Computed values

1. interstitial Ru in amorphous GeO2, EF at midgap: r²SCAN (remark: not checked against measurements; a learned potential made the glass; a higher charge may be more stable) energetically favored charge state 1 e
2. silicon carbide (F-43m, #216), S dopant on the C sublattice at the Si-core Lomer dislocation (pure edge), Burgers vector 1/2⟨110⟩, line along ⟨110⟩, glide plane (001), core structure: 5/7 ring, one defect per 12.3 Å of line: HSE06 on r²SCAN geometries (remark: not checked against measurements; the crystal between the cell's cores is strongly sheared) thermodynamically stable defect charge state at the core, midgap Fermi level 2 e, most stable charge state in the bulk with the Fermi level at mid-gap 2 e, charge transition level ε(+2/+1) at the dislocation core, relative to the bulk VBM 1.90 eV
3. an extra Y atom in hydrogenated amorphous silicon carbonitride (SiCN:H) with 21% H, Fermi level at mid-gap: PBEsol on r²SCAN geometries (remark: not checked against measurements; the glass is a bond-switching model; the guest binds to a flaw of the glass in some cells) energetically favored charge state 1 e
4. interstitial Li in amorphous TiSi2O6, EF at midgap: DD-PBE0 on r²SCAN geometries (remark: not checked against measurements; a learned potential made the glass) energetically favored charge state 1 e